* CdAg2Mg (space group Fm-3m): r²SCAN (remark: not checked against measurements) squared Drude plasma energy 76.5 eV²
* Mg2Ni3Si (space group R-3m): r²SCAN (remark: not checked against measurements) a-axis Drude plasma energy squared 7.21 eV², squared Drude plasma frequency (ħω_p)² along c 28.0 eV²